Task: estimate the HSE06 on r2SCAN geometries result for a Ga atom (bonded to 4 O; 3.29 Å from the defect) at an O vacancy (charge 0; the missing O was bonded to 1 In, 1 Ga and 1 Zn; nearest metals Ga at 1.5 Å, Zn at 1.7 Å, In at 2.1 Å, Ga at 2.8 Å and Ga at 3.3 Å) in low-density amorphous structure of InGaZnO4 at 5.53 grams per cubic centimetre (remark: such values missed their lab check; a learned potential made the glass).
Answer: ⁷¹Ga quadrupolar coupling constant C_Q 14.1 MHz